Computed values

Within r²SCAN+rVV10, one CO molecule on free-standing monolayer h-BN with a ten-atom hole (two fused rings) whose 8 rim atoms each carry one H (the relaxed defect's two sides differ, and one is called the upper, in its physisorption well on the upper side) is found to have a calculated Γ-point energy gap Eg in a supercell with 94 sheet atoms of 4.02 eV.